Calculated properties

Calculations on missing O atom with 2 H atoms added, near the boundary of amorphous Al$_2$O$_3$ on amorphous InGaZn$_4$O$_7$ (within non-crystalline InGaZn$_4$O$_7$, 6.4 Å from interface no. 1) with DFT-HSE06 (remark: one site in one model; the passivant doesn't stay bonded at the defect; a nearby site is lower; a lower state of another sort isn't counted; includes a wider rearrangement of the stack; not checked against measurements) yield a binding energy (positive if bound) relative to 2 separate atoms of interstitial H 6.9 Å into the amorphous InGaZn4O7 (Fermi level at the CBM of amorphous InGaZn4O7) of -0.19 eV.